First-principles data

Heusler NbNi2Ga (Fm-3m), (110) surface, 8.4 Å film
functional: WC
density of states within about 0.2 eV of the Fermi level: 0.773 states/eV per atom